Simulation summary

1. CH$_3$O(ads) on Ru(0001) with an initial EtCp coverage of 1.9 per nm², periodic surface cell of 1.59 square nanometres: rev-vdW-DF2 shortest O-Ru distance (adsorbate O, surface Ru) 2.19 Å, C–H bond distance in the adsorbate 1.10 Å, C–O bond distance in the adsorbate 1.42 Å